Relaxed structures from a DFT study of these cases:
- interstitial H in ZrSi2 (Cmcm)
- interstitial H next to a vacancy of Zr in ZrSi2 (Cmcm)
- off-center H on Si's site in ZrSi2 (Cmcm)

They can include metastable forms and reference structures, such as a clean host or a free molecule. Learned potentials proposed many of the starting structures, and made any amorphous part.

A periodic cell (HSi144Zr72), relaxed in r2SCAN:
217
Lattice="-11.0661 0 10.9963 -11.0661 0 -10.9963 0 -14.8708 10.9963" pbc="T T T"
Si -12.91 -0.774 -8.245
Si -9.222 -0.77 -8.246
Si -9.221 -3.714 -6.415
Zr -11.066 -1.576 -6.414
Si -11.063 -8.197 -4.581
Zr -12.909 -5.856 -4.586
Zr -9.221 -5.859 -4.584
Si -11.065 -3.72 -4.583
Si -16.599 -0.767 -4.582
Si -12.91 -0.767 -4.582
Si -9.222 -0.766 -4.582
Si -5.534 -0.771 -4.584
Si -11.066 -6.648 -2.756
Si -16.6 -3.709 -2.751
Si -12.91 -3.708 -2.752
Si -9.221 -3.712 -2.75
Si -5.534 -3.715 -2.749
Zr -14.755 -1.573 -2.75
Zr -11.066 -1.574 -2.749
Zr -7.379 -1.576 -2.75
Zr -11.052 -13.312 -0.916
H -13.382 -9.706 -0.916
Si -11.055 -8.163 -0.916
Si -7.379 -8.205 -0.916
Si -14.787 -8.13 -0.916
Zr -12.912 -5.851 -0.916
Zr -9.223 -5.858 -0.916
Zr -5.534 -5.861 -0.916
Zr -16.603 -5.849 -0.916
Si -14.755 -3.716 -0.916
Si -11.064 -3.718 -0.916
Si -7.376 -3.722 -0.916
Si -20.285 -0.774 -0.916
Si -16.598 -0.767 -0.916
Si -12.91 -0.766 -0.916
Si -9.222 -0.767 -0.916
Si -5.537 -0.776 -0.916
Si -1.845 -0.786 -0.916
Si -11.063 -11.151 0.917
Si -7.376 -11.149 0.916
Zr -12.917 -9.008 0.919
Zr -9.224 -9.011 0.914
Si -7.378 -6.669 0.916
Si -14.755 -6.637 0.927
Si -11.066 -6.648 0.924
Si -20.287 -3.714 0.917
Si -16.6 -3.709 0.919
Si -12.91 -3.708 0.919
Si -9.221 -3.712 0.917
Si -5.534 -3.715 0.916
Si -1.844 -3.716 0.916
Zr -18.443 -1.574 0.918
Zr -14.755 -1.573 0.917
Zr -11.066 -1.574 0.917
Zr -7.379 -1.576 0.917
Zr -3.69 -1.578 0.917
Zr -14.755 -13.301 2.75
Zr -11.068 -13.294 2.745
Zr -7.378 -13.295 2.749
Si -18.441 -8.204 2.748
Si -14.757 -8.198 2.749
Si -11.063 -8.197 2.748
Si -7.378 -8.205 2.748
Si -3.689 -8.205 2.749
Zr -20.287 -5.861 2.748
Zr -5.534 -5.861 2.748
Zr -1.844 -5.861 2.749
Si -18.444 -3.721 2.75
Si -11.065 -3.72 2.75
Si -7.377 -3.721 2.75
Si -3.689 -3.723 2.749
Si -16.599 -0.767 2.749
Si -12.91 -0.767 2.749
Si -9.222 -0.766 2.75
Si -12.911 -11.161 2.758
Si -9.218 -11.156 2.753
Zr -16.601 -5.857 2.752
Zr -12.909 -5.856 2.754
Zr -9.221 -5.859 2.751
Si -14.756 -3.719 2.75
Si -5.534 -0.771 2.751
Si -12.909 -14.104 4.581
Si -9.223 -14.102 4.58
Si -18.445 -11.149 4.584
Si -14.755 -11.15 4.584
Si -11.067 -11.148 4.582
Si -7.379 -11.149 4.58
Si -3.689 -11.15 4.58
Zr -16.599 -9.011 4.582
Zr -12.911 -9.009 4.58
Zr -9.222 -9.01 4.582
Zr -5.533 -9.011 4.581
Si -18.443 -6.67 4.582
Si -14.756 -6.666 4.584
Si -11.063 -6.664 4.585
Si -7.377 -6.67 4.581
Si -3.69 -6.666 4.58
Si -16.6 -3.713 4.583
Si -12.91 -3.712 4.584
Si -9.221 -3.714 4.582
Si -5.534 -3.713 4.58
Si -1.844 -3.712 4.58
Zr -18.444 -1.575 4.582
Zr -14.755 -1.575 4.581
Zr -11.066 -1.576 4.581
Zr -7.378 -1.575 4.582
Zr -3.689 -1.575 4.582
Zr -18.444 -13.295 6.414
Zr -14.754 -13.296 6.415
Zr -11.066 -13.295 6.414
Zr -7.378 -13.296 6.413
Zr -3.689 -13.301 6.414
Si -16.599 -11.157 6.416
Si -12.91 -11.157 6.415
Si -9.221 -11.157 6.415
Si -5.538 -11.159 6.409
Si -18.445 -8.205 6.416
Si -14.755 -8.205 6.415
Si -11.066 -8.203 6.414
Si -7.375 -8.204 6.415
Si -3.691 -8.198 6.415
Zr -16.6 -5.861 6.416
Zr -12.91 -5.861 6.415
Zr -9.22 -5.861 6.416
Zr -5.535 -5.857 6.412
Si -18.443 -3.721 6.414
Si -14.755 -3.723 6.414
Si -11.065 -3.723 6.414
Si -7.378 -3.721 6.414
Si -3.69 -3.719 6.414
Si -12.91 -0.774 6.412
Si -9.222 -0.77 6.413
Si -16.598 -14.102 8.247
Si -12.91 -14.102 8.247
Si -9.222 -14.102 8.247
Si -5.537 -14.11 8.245
Si -22.129 -11.151 8.246
Si -7.38 -11.15 8.247
Si -3.709 -11.168 8.224
Si -18.442 -11.149 8.247
Si -14.754 -11.149 8.247
Si -11.066 -11.148 8.247
Zr -20.29 -9.011 8.249
Zr -16.599 -9.01 8.247
Zr -12.91 -9.01 8.247
Zr -9.221 -9.011 8.247
Zr -5.527 -9.013 8.25
Zr -1.851 -9.008 8.245
Si -18.444 -6.669 8.248
Si -14.755 -6.669 8.247
Si -11.065 -6.667 8.248
Si -7.376 -6.669 8.247
Si -3.689 -6.637 8.236
Si -12.91 -3.716 8.247
Si -9.221 -3.714 8.247
Zr -14.756 -1.578 8.247
Zr -11.065 -1.577 8.247
Zr -7.377 -1.574 8.246
Zr -18.441 -13.297 10.08
Zr -14.754 -13.295 10.08
Zr -11.066 -13.295 10.08
Zr -7.378 -13.297 10.08
Zr -3.697 -13.303 10.08
Si -1.832 -11.286 10.08
Si -20.281 -11.16 10.08
Si -16.598 -11.157 10.08
Si -12.91 -11.157 10.08
Si -9.222 -11.157 10.08
Si -5.537 -11.158 10.08
Si -14.755 -8.204 10.08
Si -11.065 -8.203 10.08
Si -7.375 -8.203 10.08
Zr -12.91 -5.861 10.08
Zr -9.221 -5.86 10.08
Si -14.755 -3.724 10.08
Si -11.066 -3.724 10.08
Si -7.379 -3.719 10.08
Si -20.283 -14.109 11.914
Si -16.598 -14.102 11.913
Si -12.91 -14.102 11.913
Si -9.222 -14.102 11.913
Si -5.537 -14.11 11.914
Si -1.845 -14.12 11.911
Si -7.38 -11.15 11.913
Si -3.709 -11.168 11.936
Si -14.754 -11.149 11.913
Si -11.066 -11.148 11.913
Zr -16.599 -9.01 11.913
Zr -12.91 -9.01 11.912
Zr -9.221 -9.011 11.913
Zr -5.527 -9.013 11.91
Si -14.755 -6.669 11.913
Si -11.065 -6.667 11.912
Si -7.376 -6.669 11.913
Zr -11.065 -1.577 11.913
Zr -14.754 -13.296 13.745
Zr -11.066 -13.295 13.746
Zr -7.378 -13.296 13.746
Si -16.599 -11.157 13.744
Si -12.91 -11.157 13.745
Si -9.221 -11.157 13.745
Si -11.066 -8.203 13.745
Si -11.065 -3.723 13.746
Si -5.538 -11.159 13.751
Si -16.6 -14.103 15.578
Si -12.909 -14.104 15.579
Si -9.223 -14.102 15.58
Si -5.534 -14.103 15.578
Si -11.067 -11.148 15.578
Zr -12.911 -9.009 15.58
Zr -9.222 -9.01 15.578
Si -11.063 -6.664 15.575
Zr -11.068 -13.294 17.415
Si -12.911 -11.161 17.402
Si -9.218 -11.156 17.407
Si -12.911 -14.12 19.245
Si -9.217 -14.109 19.242

A periodic cell (HSi144Zr72), relaxed in r2SCAN:
217
Lattice="-11.0661 0 10.9963 -11.0661 0 -10.9963 0 -14.8708 10.9963" pbc="T T T"
Si -12.91 -0.812 -8.227
Si -9.223 -0.77 -8.247
Si -12.91 -3.715 -6.413
Si -9.22 -3.715 -6.414
Zr -11.062 -1.579 -6.409
Si -11.062 -8.196 -4.586
Zr -12.91 -5.859 -4.583
Zr -9.22 -5.86 -4.582
Si -11.065 -3.723 -4.58
Si -16.601 -0.765 -4.581
Si -12.91 -0.769 -4.58
Si -9.22 -0.765 -4.581
Si -5.533 -0.768 -4.583
Si -11.065 -11.146 -2.753
Si -11.065 -6.659 -2.751
Si -16.6 -3.713 -2.749
Si -12.91 -3.712 -2.749
Si -9.221 -3.713 -2.749
Si -5.535 -3.718 -2.749
Zr -14.756 -1.575 -2.749
Zr -11.065 -1.575 -2.749
Zr -7.376 -1.576 -2.75
Zr -11.066 -13.29 -0.91
Si -12.91 -11.01 -0.928
Si -14.753 -8.189 -0.916
Si -11.068 -8.189 -0.916
Si -7.377 -8.203 -0.917
Zr -16.599 -5.859 -0.916
Zr -12.91 -5.855 -0.916
Zr -9.222 -5.859 -0.916
Zr -5.534 -5.863 -0.916
Si -14.756 -3.72 -0.916
Si -11.065 -3.72 -0.916
Si -7.377 -3.723 -0.917
Si -20.286 -0.768 -0.918
Si -16.6 -0.767 -0.916
Si -12.91 -0.768 -0.916
Si -9.221 -0.767 -0.916
Si -5.535 -0.768 -0.918
Si -1.844 -0.808 -0.921
Si -14.779 -11.129 0.937
Si -11.042 -11.129 0.937
Si -7.374 -11.148 0.917
Zr -12.91 -9.003 0.929
Zr -9.221 -9.006 0.916
Si -14.755 -6.659 0.919
Si -11.066 -6.659 0.919
Si -7.377 -6.668 0.916
Si -20.286 -3.717 0.917
Si -16.599 -3.713 0.917
Si -12.91 -3.711 0.917
Si -9.222 -3.713 0.917
Si -5.535 -3.717 0.917
Si -1.844 -3.719 0.916
Zr -18.444 -1.575 0.917
Zr -14.755 -1.574 0.917
Zr -11.066 -1.574 0.917
Zr -7.377 -1.575 0.917
Zr -3.691 -1.583 0.918
Zr -14.75 -13.297 2.741
Zr -11.071 -13.297 2.741
Zr -7.377 -13.295 2.749
Si -18.444 -8.203 2.749
Si -7.377 -8.203 2.749
Si -3.689 -8.204 2.749
Zr -20.287 -5.862 2.749
Zr -16.6 -5.859 2.749
Zr -9.221 -5.859 2.749
Zr -5.534 -5.862 2.749
Zr -1.844 -5.861 2.749
Si -18.444 -3.722 2.749
Si -14.755 -3.721 2.749
Si -11.066 -3.721 2.749
Si -7.377 -3.722 2.749
Si -16.6 -0.766 2.749
Si -12.91 -0.768 2.749
Si -9.221 -0.766 2.749
Si -5.532 -0.77 2.75
Si -12.91 -11.157 2.752
Si -9.217 -11.157 2.754
Si -14.759 -8.197 2.752
Si -11.062 -8.197 2.752
Zr -12.91 -5.857 2.751
Si -3.69 -3.726 2.751
Si -12.91 -14.111 4.578
Si -9.224 -14.103 4.58
Si -18.445 -11.15 4.583
Si -14.754 -11.149 4.582
Si -11.067 -11.149 4.582
Si -7.376 -11.15 4.583
Si -3.688 -11.149 4.581
Zr -16.6 -9.011 4.583
Zr -12.91 -9.009 4.583
Zr -9.221 -9.011 4.583
Zr -5.533 -9.011 4.582
Si -18.443 -6.669 4.582
Si -14.755 -6.665 4.584
Si -11.065 -6.665 4.584
Si -7.378 -6.669 4.582
Si -3.69 -6.664 4.579
Si -16.6 -3.714 4.582
Si -12.91 -3.714 4.582
Si -9.221 -3.714 4.582
Si -5.535 -3.715 4.582
Zr -18.444 -1.575 4.582
Zr -14.756 -1.576 4.58
Zr -11.064 -1.576 4.58
Zr -7.377 -1.575 4.582
Zr -3.693 -1.579 4.588
Zr -18.444 -13.295 6.414
Zr -14.754 -13.297 6.413
Zr -11.066 -13.297 6.413
Zr -7.377 -13.295 6.414
Zr -3.685 -13.295 6.416
Si -16.598 -11.158 6.414
Si -12.91 -11.158 6.414
Si -9.223 -11.158 6.414
Si -5.537 -11.158 6.41
Si -18.445 -8.205 6.415
Si -14.755 -8.204 6.414
Si -11.066 -8.204 6.414
Si -7.376 -8.205 6.415
Si -3.692 -8.196 6.41
Zr -16.6 -5.862 6.415
Zr -12.91 -5.862 6.414
Zr -9.221 -5.862 6.415
Zr -5.534 -5.86 6.414
Si -18.443 -3.722 6.414
Si -14.756 -3.725 6.413
Si -11.065 -3.725 6.413
Si -7.378 -3.722 6.414
Si -3.69 -3.723 6.417
Si -12.91 -0.785 6.407
Si -9.222 -0.768 6.413
Si -16.6 -14.101 8.248
Si -12.91 -14.103 8.247
Si -9.221 -14.101 8.248
Si -5.532 -14.104 8.246
Si -18.443 -11.149 8.247
Si -14.755 -11.149 8.247
Si -11.066 -11.149 8.247
Si -7.378 -11.149 8.247
Si -3.69 -11.146 8.243
Zr -20.291 -9.012 8.249
Zr -16.599 -9.011 8.247
Zr -12.91 -9.011 8.247
Zr -9.222 -9.011 8.247
Zr -5.53 -9.012 8.249
Zr -1.844 -8.991 8.227
Si -18.444 -6.668 8.247
Si -14.755 -6.669 8.247
Si -11.066 -6.669 8.247
Si -7.377 -6.668 8.247
Si -3.689 -6.659 8.246
Si -12.91 -3.718 8.247
Si -9.219 -3.718 8.247
Zr -14.758 -1.584 8.244
Zr -11.063 -1.584 8.244
Zr -7.379 -1.576 8.246
Zr -18.445 -13.295 10.081
Zr -14.755 -13.296 10.08
Zr -11.066 -13.296 10.08
Zr -7.376 -13.295 10.081
Zr -3.689 -13.29 10.086
Si -20.278 -11.152 10.08
Si -16.597 -11.157 10.079
Si -12.91 -11.158 10.079
Si -9.224 -11.157 10.079
Si -5.543 -11.152 10.08
Si -14.755 -8.205 10.08
Si -11.066 -8.205 10.08
Si -7.377 -8.203 10.079
Zr -12.91 -5.863 10.08
Zr -9.221 -5.863 10.08
Si -14.756 -3.728 10.08
Si -11.065 -3.728 10.08
Si -7.378 -3.723 10.079
H -1.844 -12.571 10.558
Si -1.844 -14.183 11.931
Si -20.287 -14.105 11.913
Si -16.6 -14.102 11.912
Si -12.91 -14.103 11.912
Si -9.221 -14.102 11.912
Si -5.534 -14.105 11.913
Si -14.754 -11.149 11.912
Si -11.066 -11.149 11.912
Si -7.38 -11.148 11.913
Zr -16.599 -9.011 11.912
Zr -12.91 -9.011 11.912
Zr -9.222 -9.011 11.912
Zr -5.534 -9.006 11.913
Si -14.755 -6.669 11.912
Si -11.066 -6.669 11.912
Si -7.378 -6.668 11.912
Zr -11.064 -1.583 11.914
Zr -14.754 -13.296 13.745
Zr -11.067 -13.296 13.745
Zr -7.378 -13.295 13.745
Si -16.598 -11.157 13.746
Si -12.91 -11.157 13.745
Si -9.222 -11.157 13.746
Si -11.066 -8.204 13.745
Si -11.064 -3.726 13.748
Si -5.538 -11.157 13.75
Si -16.597 -14.101 15.579
Si -12.91 -14.104 15.58
Si -9.223 -14.101 15.579
Si -5.531 -14.103 15.576
Si -11.067 -11.149 15.577
Zr -12.91 -9.008 15.575
Zr -9.222 -9.011 15.578
Si -11.065 -6.664 15.576
Zr -11.069 -13.295 17.413
Si -12.91 -11.155 17.405
Si -9.218 -11.158 17.407
Si -12.91 -14.146 19.238
Si -9.223 -14.104 19.242

A periodic cell (HSi144Zr71), relaxed in r2SCAN:
216
Lattice="-11.0661 0 10.9963 -11.0661 0 -10.9963 0 -14.8708 10.9963" pbc="T T T"
Si -12.899 -0.697 -8.291
Si -9.223 -0.765 -8.246
Si -9.224 -3.713 -6.416
Zr -11.07 -1.572 -6.421
Si -11.065 -8.204 -4.581
Zr -12.911 -5.86 -4.582
Zr -9.223 -5.861 -4.583
Si -11.067 -3.721 -4.586
Si -7.379 -3.723 -4.58
Si -16.598 -0.771 -4.586
Si -12.912 -0.771 -4.586
Si -9.223 -0.769 -4.586
Si -5.546 -0.758 -4.568
Si -9.219 -3.712 -2.751
Zr -14.755 -1.577 -2.751
Si -11.055 -11.151 -2.741
Si -11.066 -6.67 -2.748
Si -12.911 -3.716 -2.749
Si -5.536 -3.713 -2.746
Zr -11.068 -1.578 -2.749
Zr -7.384 -1.58 -2.737
Zr -11.073 -13.299 -0.919
Si -9.23 -11.158 -0.916
Si -14.755 -8.211 -0.916
Si -11.064 -8.214 -0.914
Si -7.377 -8.2 -0.916
Zr -16.598 -5.867 -0.915
Zr -12.912 -5.867 -0.915
Zr -9.224 -5.865 -0.915
Zr -5.533 -5.862 -0.916
Si -14.755 -3.726 -0.916
Si -11.067 -3.725 -0.916
Si -7.38 -3.726 -0.914
Si -3.689 -3.718 -0.914
Si -20.286 -0.774 -0.917
Si -16.598 -0.767 -0.916
Si -12.911 -0.767 -0.916
Si -9.224 -0.774 -0.917
Si -5.502 -0.711 -0.898
Si -1.875 -0.711 -0.898
Si -11.06 -11.147 0.912
Si -7.377 -11.148 0.916
Zr -12.913 -9.028 0.913
Zr -9.217 -9.009 0.919
Si -14.755 -6.681 0.92
Si -11.068 -6.676 0.918
Si -7.378 -6.666 0.917
Si -16.6 -3.717 0.917
Si -12.91 -3.717 0.917
Si -9.216 -3.71 0.918
Si -5.535 -3.709 0.914
Si -1.843 -3.709 0.914
Zr -18.442 -1.577 0.915
Zr -14.755 -1.577 0.918
Zr -11.068 -1.577 0.915
Zr -7.384 -1.576 0.907
Zr -3.689 -1.568 0.927
Zr -11.075 -13.303 2.739
Zr -7.379 -13.297 2.746
Si -9.229 -11.161 2.746
Si -18.442 -8.211 2.749
Si -14.755 -8.223 2.749
Si -11.068 -8.211 2.749
Si -3.689 -8.199 2.749
Zr -20.287 -5.861 2.749
Zr -16.599 -5.864 2.75
Zr -12.911 -5.864 2.75
Zr -9.222 -5.861 2.749
Zr -5.534 -5.859 2.749
Zr -1.844 -5.859 2.749
Si -18.444 -3.724 2.75
Si -11.066 -3.724 2.75
Si -7.376 -3.719 2.745
Si -3.689 -3.713 2.736
Si -5.544 -0.697 2.706
Zr -14.755 -13.286 2.768
Si -16.595 -11.154 2.756
Si -12.915 -11.154 2.756
Si -7.376 -8.201 2.75
Si -14.755 -3.723 2.752
Si -16.6 -0.77 2.751
Si -12.91 -0.77 2.751
Si -9.22 -0.765 2.751
Si -12.904 -14.108 4.583
Si -9.223 -14.091 4.581
Si -11.07 -11.151 4.575
Si -7.377 -11.152 4.586
Si -14.755 -11.139 4.581
Si -3.689 -11.14 4.578
Zr -16.602 -9.006 4.587
Zr -12.908 -9.006 4.587
Zr -9.22 -9.014 4.582
Zr -5.532 -9.009 4.583
Si -18.445 -6.67 4.58
Si -14.755 -6.673 4.578
Si -11.065 -6.67 4.58
Si -7.376 -6.667 4.582
Si -3.689 -6.665 4.582
Si -16.599 -3.713 4.583
Si -12.911 -3.713 4.583
Si -9.219 -3.713 4.581
Si -5.53 -3.707 4.576
Si -1.848 -3.707 4.576
Zr -18.444 -1.577 4.582
Zr -14.755 -1.571 4.589
Zr -11.065 -1.577 4.582
Zr -7.374 -1.572 4.575
Zr -3.689 -1.561 4.562
Zr -18.445 -13.296 6.419
Zr -14.755 -13.293 6.411
Zr -11.065 -13.296 6.419
Zr -7.369 -13.304 6.424
Zr -3.689 -13.291 6.433
Si -16.601 -11.155 6.418
Si -12.908 -11.155 6.418
Si -9.217 -11.159 6.42
Si -5.539 -11.148 6.405
Si -18.445 -8.201 6.415
Si -14.755 -8.199 6.417
Si -11.065 -8.201 6.415
Si -7.378 -8.204 6.415
Si -3.689 -8.2 6.417
Zr -16.601 -5.862 6.413
Zr -12.909 -5.862 6.413
Zr -9.22 -5.861 6.413
Zr -5.532 -5.86 6.414
Si -14.755 -3.72 6.427
Si -11.064 -3.723 6.416
Si -7.376 -3.721 6.41
Si -3.689 -3.718 6.406
Si -12.898 -0.758 6.428
Si -9.221 -0.769 6.41
Si -16.598 -14.106 8.245
Si -12.912 -14.106 8.245
Si -9.217 -14.111 8.247
Si -18.442 -11.147 8.248
Si -14.755 -11.147 8.247
Si -11.068 -11.147 8.248
Zr -20.283 -9.008 8.246
Zr -16.599 -9.008 8.249
Zr -12.911 -9.008 8.249
Zr -9.226 -9.008 8.246
Si -18.444 -6.665 8.247
Si -14.755 -6.662 8.247
Si -11.065 -6.665 8.247
Si -7.377 -6.67 8.249
Si -3.689 -6.67 8.249
Si -9.225 -3.712 8.246
Si -5.532 -3.716 8.247
Zr -14.755 -1.581 8.238
Zr -7.375 -1.578 8.248
Si -5.481 -14.112 8.285
Si -7.388 -11.151 8.255
Si -3.689 -11.086 8.312
Zr -5.54 -9.023 8.253
Zr -1.838 -9.023 8.253
Si -12.907 -3.713 8.251
Zr -11.06 -1.58 8.259
H -3.689 -12.697 8.366
Zr -18.447 -13.296 10.08
Zr -14.755 -13.296 10.08
Zr -11.063 -13.296 10.08
Zr -7.371 -13.299 10.078
Si -16.6 -11.157 10.081
Si -12.909 -11.157 10.081
Si -9.213 -11.158 10.081
Si -5.515 -11.206 10.103
Si -1.862 -11.206 10.103
Si -14.755 -8.198 10.081
Si -11.066 -8.2 10.081
Si -7.38 -8.214 10.082
Zr -12.91 -5.862 10.081
Zr -9.22 -5.865 10.081
Si -11.063 -3.726 10.082
Si -7.377 -3.725 10.08
Si -5.401 -13.981 11.832
Si -1.977 -13.981 11.832
Si -20.297 -14.107 11.911
Si -16.598 -14.104 11.916
Si -12.912 -14.104 11.916
Si -9.213 -14.107 11.911
Si -3.689 -11.234 11.854
Si -14.755 -11.149 11.914
Si -11.066 -11.148 11.913
Si -7.383 -11.147 11.908
Zr -16.599 -9.009 11.913
Zr -12.911 -9.009 11.913
Zr -9.226 -9.009 11.916
Zr -5.53 -9.028 11.909
Si -14.755 -6.662 11.913
Si -11.066 -6.666 11.914
Si -7.375 -6.676 11.914
Si -9.228 -3.71 11.914
Zr -11.06 -1.576 11.903
Zr -11.065 -13.297 13.742
Zr -7.368 -13.303 13.735
Si -16.6 -11.156 13.744
Si -12.909 -11.156 13.744
Si -9.214 -11.161 13.742
Si -11.067 -8.201 13.747
Si -11.067 -3.719 13.742
Zr -14.755 -13.295 13.755
Si -16.604 -14.112 15.583
Si -12.905 -14.112 15.583
Si -9.221 -14.091 15.578
Si -5.54 -14.108 15.58
Si -11.066 -11.152 15.582
Si -7.373 -11.151 15.571
Zr -12.911 -9.009 15.579
Zr -9.223 -9.014 15.578
Si -11.067 -6.667 15.578
Zr -11.074 -13.304 17.42
Si -9.227 -11.159 17.416
Si -12.905 -11.148 17.401
Si -9.226 -14.111 19.243
Si -12.963 -14.112 19.281

A periodic cell (HSi144Zr71), relaxed in r2SCAN:
216
Lattice="-11.0661 0 10.9963 -11.0661 0 -10.9963 0 -14.8708 10.9963" pbc="T T T"
Si -12.902 -0.7 -8.286
Si -9.225 -0.767 -8.247
Si -9.225 -3.714 -6.416
Zr -11.07 -1.572 -6.42
Si -11.069 -8.21 -4.583
Zr -12.91 -5.862 -4.583
Zr -9.224 -5.862 -4.582
Si -11.067 -3.723 -4.585
Si -16.598 -0.774 -4.582
Si -12.909 -0.768 -4.583
Si -9.221 -0.769 -4.586
Si -5.547 -0.755 -4.572
Si -9.219 -3.715 -2.75
Si -11.062 -11.15 -2.741
Si -11.069 -6.679 -2.749
Si -16.599 -3.715 -2.749
Si -12.91 -3.717 -2.749
Si -5.535 -3.713 -2.746
Zr -14.753 -1.577 -2.75
Zr -11.066 -1.578 -2.748
Zr -7.384 -1.584 -2.741
Zr -11.076 -13.296 -0.916
Si -9.236 -11.158 -0.916
Si -14.753 -8.211 -0.916
Si -11.068 -8.221 -0.916
Si -7.378 -8.2 -0.916
Zr -16.596 -5.863 -0.916
Zr -12.912 -5.867 -0.916
Zr -9.225 -5.868 -0.916
Zr -5.533 -5.862 -0.916
Si -14.753 -3.726 -0.916
Si -11.066 -3.727 -0.916
Si -7.382 -3.73 -0.916
Si -20.288 -0.772 -0.916
Si -16.599 -0.768 -0.916
Si -12.909 -0.766 -0.916
Si -9.222 -0.773 -0.916
Si -5.508 -0.744 -0.916
Si -1.883 -0.679 -0.916
Si -11.062 -11.15 0.909
Si -7.377 -11.148 0.916
Zr -12.914 -9.028 0.913
Zr -9.22 -9.009 0.918
Si -14.754 -6.678 0.919
Si -11.069 -6.679 0.916
Si -7.379 -6.666 0.917
Si -16.599 -3.715 0.916
Si -12.91 -3.717 0.917
Si -9.219 -3.715 0.918
Si -5.535 -3.713 0.914
Si -1.841 -3.71 0.912
Zr -18.444 -1.576 0.915
Zr -14.753 -1.577 0.917
Zr -11.066 -1.578 0.916
Zr -7.384 -1.584 0.908
Zr -3.685 -1.575 0.928
Zr -11.077 -13.303 2.74
Zr -7.381 -13.297 2.743
Si -9.233 -11.16 2.743
Si -11.069 -8.21 2.75
Si -7.379 -8.201 2.748
Si -3.688 -8.199 2.746
Zr -20.288 -5.861 2.748
Zr -9.224 -5.862 2.749
Zr -5.534 -5.861 2.75
Zr -1.842 -5.861 2.749
Si -18.444 -3.723 2.749
Si -7.379 -3.724 2.749
Si -3.687 -3.717 2.737
Si -16.598 -0.774 2.75
Si -5.547 -0.755 2.74
Zr -14.763 -13.291 2.765
Si -16.598 -11.158 2.764
Si -12.914 -11.153 2.76
Si -18.443 -8.203 2.751
Si -14.749 -8.216 2.753
Zr -16.597 -5.86 2.752
Zr -12.91 -5.862 2.75
Si -14.753 -3.72 2.755
Si -11.067 -3.723 2.752
Si -12.909 -0.768 2.75
Si -9.221 -0.769 2.753
Si -12.907 -14.106 4.584
Si -9.223 -14.092 4.581
Si -11.068 -11.152 4.577
Si -7.374 -11.151 4.586
Si -14.755 -11.141 4.584
Si -3.689 -11.141 4.58
Zr -16.601 -9.005 4.589
Zr -12.907 -9.008 4.589
Zr -9.222 -9.014 4.583
Zr -5.535 -9.005 4.575
Si -18.445 -6.665 4.582
Si -14.753 -6.668 4.581
Si -11.065 -6.669 4.582
Si -7.379 -6.665 4.582
Si -3.687 -6.668 4.583
Si -16.596 -3.711 4.584
Si -12.912 -3.71 4.586
Si -9.225 -3.714 4.583
Si -5.53 -3.711 4.58
Si -1.846 -3.71 4.577
Zr -18.447 -1.577 4.58
Zr -14.75 -1.567 4.592
Zr -11.07 -1.572 4.588
Zr -7.381 -1.577 4.584
Zr -3.684 -1.567 4.571
Zr -18.447 -13.297 6.421
Zr -14.755 -13.295 6.412
Zr -11.063 -13.296 6.42
Zr -7.366 -13.307 6.423
Zr -3.697 -13.291 6.398
Si -16.603 -11.156 6.419
Si -12.908 -11.156 6.418
Si -9.216 -11.162 6.414
Si -5.532 -11.158 6.399
Si -18.445 -8.201 6.415
Si -14.754 -8.199 6.418
Si -11.063 -8.201 6.417
Si -7.377 -8.203 6.412
Si -3.683 -8.216 6.411
Zr -16.6 -5.861 6.414
Zr -12.908 -5.861 6.415
Zr -9.222 -5.861 6.415
Zr -5.531 -5.86 6.412
Si -18.445 -3.724 6.415
Si -14.753 -3.717 6.426
Si -11.068 -3.717 6.42
Si -7.378 -3.723 6.414
Si -3.687 -3.72 6.409
Si -9.225 -0.767 6.414
Si -12.902 -0.7 6.453
Si -16.599 -14.106 8.246
Si -12.909 -14.103 8.246
Si -9.21 -14.109 8.249
Si -18.443 -11.148 8.248
Si -14.755 -11.147 8.247
Si -11.066 -11.147 8.249
Si -7.387 -11.143 8.244
Zr -20.286 -9.009 8.245
Zr -16.6 -9.008 8.249
Zr -12.909 -9.008 8.249
Zr -9.22 -9.01 8.248
Zr -5.525 -9.024 8.234
Si -18.445 -6.666 8.247
Si -14.754 -6.662 8.248
Si -11.065 -6.664 8.248
Si -7.372 -6.67 8.246
Si -3.688 -6.678 8.244
Si -9.23 -3.708 8.246
Zr -14.751 -1.575 8.236
Zr -7.378 -1.576 8.249
Si -5.44 -14.111 8.274
Si -3.66 -11.199 8.261
Zr -1.848 -9.028 8.25
Si -12.908 -3.71 8.251
Zr -11.066 -1.571 8.261
Zr -18.449 -13.296 10.08
Zr -14.755 -13.296 10.08
Zr -11.057 -13.295 10.08
Zr -7.352 -13.294 10.08
H -5.403 -12.63 10.08
Si -16.602 -11.158 10.08
Si -12.91 -11.157 10.08
Si -9.218 -11.154 10.08
Si -1.905 -11.234 10.08
Si -5.481 -11.064 10.08
Si -14.754 -8.198 10.08
Si -11.064 -8.2 10.08
Si -7.371 -8.203 10.08
Zr -12.91 -5.862 10.08
Zr -9.219 -5.863 10.08
Si -14.754 -3.72 10.08
Si -11.066 -3.723 10.08
Si -7.377 -3.724 10.08
Si -1.979 -13.984 11.841
Si -20.298 -14.107 11.911
Si -16.599 -14.106 11.914
Si -12.909 -14.103 11.914
Si -9.21 -14.109 11.911
Si -5.44 -14.111 11.886
Si -3.66 -11.199 11.899
Si -14.755 -11.147 11.913
Si -11.066 -11.147 11.911
Si -7.387 -11.143 11.916
Zr -16.6 -9.008 11.911
Zr -12.909 -9.008 11.911
Zr -9.22 -9.01 11.912
Zr -5.525 -9.024 11.926
Si -14.754 -6.662 11.912
Si -11.065 -6.664 11.911
Si -7.372 -6.67 11.914
Si -9.23 -3.708 11.914
Zr -11.066 -1.571 11.899
Zr -14.755 -13.295 13.748
Zr -11.063 -13.296 13.74
Zr -7.366 -13.307 13.737
Si -16.603 -11.156 13.741
Si -12.908 -11.156 13.742
Si -9.216 -11.162 13.746
Si -11.063 -8.201 13.743
Si -11.068 -3.717 13.74
Si -16.607 -14.114 15.574
Si -12.907 -14.106 15.576
Si -9.223 -14.092 15.579
Si -5.541 -14.114 15.582
Si -11.068 -11.152 15.583
Si -7.374 -11.151 15.574
Zr -12.907 -9.008 15.571
Zr -9.222 -9.014 15.577
Si -11.065 -6.669 15.578
Zr -11.077 -13.303 17.42
Si -12.914 -11.153 17.4
Si -9.233 -11.16 17.417
Si -9.232 -14.107 19.245
Si -13.045 -13.984 19.316
